{"formula": "bare Cu(110) following nitrogen adsorption, 2.8 × 10¹⁴ cm⁻² N added", "case": "simulation cell with a 0.72 nm² cross-section parallel to the surface", "xc": "r²SCAN+rVV10", "remark": "from a provisional projection", "initial mean ICOHP of intact Cu–Cu backbonds, surface Cu later bonded to 1 added N [eV]": -0.84, "mean ICOHP of the intact Cu–Cu back bonds after modification, for surface Cu bonded to 1 added N [eV]": -0.70}